crystal, space group, case, theory, surface energy [J/m²]
Mn3Co4Al, I4/mmm, (104) surface, r2SCAN, 2.57
Cs₂ZrF₆, P3̄m1, (011̄1) surface, r2SCAN, 0.17